First-principles data

formula  space group  theory  lowest optical phonon at the zone centre (negative if imaginary) [cm⁻¹]  mean electronic relative permittivity  measured
cubic CaTiO3  Pm-3m  DFT (PBEsol)  -136.0  6.315  CaTiO3 (perovskite, Pnma): electronic permittivity 6.3